DFT results

otherwise bare GaAs(110), reaction H* + H* → H2(g) (recombinative desorption) at two bonded surface atoms (Ga-H and N-H), 1.35 nm² surface cell by r2SCAN+rVV10 → Bader charge of the reacting N atom at the transition state -1.50 e, Bader charge of the reacting Ga atom at the transition state 1.02 e